compound; symmetry; system; theory; ⟨d(B–C)⟩ over 3 C neighbors of the defect B [angstrom]
cubic C; Fd-3m, no. 227; Al_C-B_C pair, charge +1, nearly C3v symmetry; RPBE at r2SCAN's lattice; 1.522